DFT results

With r²SCAN, we obtain for Li$_5$PaO$_5$ (space group C2/m, no. 12) a density of 4.54 g cm⁻³, a formation energy with respect to competing phases of 19 meV/atom and a cohesive energy of 5.22 eV/atom. Calculations on Cd$_3$SnSe$_5$ (space group C222, no. 21) with r²SCAN+rVV10 yield an E$_f$ of -0.61 eV/atom. Calculations on Sr3Ca2SnS6 (space group Cmcm) with r²SCAN yield a mean atomic volume of 25.7 Å^3/atom. Calculations on La$_2$I (space group P-3m1, no. 164) with the learned potential PET-MAD, at its own relaxed structure and not DFT's yield a V$_0$ (MLIP-relaxed structure) of 37.45 Å^3/atom, a ML-potential energy of formation for structures optimised with the same potential of -0.771 eV/atom and a MLIP energy above competing phases (MLIP-relaxed structures) of 30 meV/atom. Calculations on PtGeS (space group Pca21) with r²SCAN+rVV10 yield an average effective mass of the heavier carrier of 0.42 mₑ. With r²SCAN, we obtain for KSn$_3$SbTe$_5$ (space group R3m, no. 160) a magnetic moment of 0.00 μB per atom. With r²SCAN, we obtain for TiGe$_2$O$_6$ (space group Cmmm, no. 65) an E$_f$ of -2.31 eV/atom. With r²SCAN, we obtain for Ge3Se2Br2 (space group P21) a density of 4.38 g cm⁻³, a formation energy with respect to competing phases of 53 meV/atom and a cohesive energy of 3.10 eV/atom. With r²SCAN+rVV10, we obtain for KLiSe (space group P4/nmm) a total (electronic + ionic) dielectric constant of 7.5. With r²SCAN, we obtain for Lu2Sn2O7 (space group Fd-3m) a calculated bandgap energy of 3.47 eV. With PBE, we obtain for ScZr$_3$Cd$_4$ (space group Im-3m, no. 229) an E$_f$ of -0.12 eV/atom. Calculations on ordered In$_{0.5}$Ga$_{0.5}$S (space group P-1, no. 2) with r²SCAN yield an ε$_∞$ (r2SCAN) of 7.52.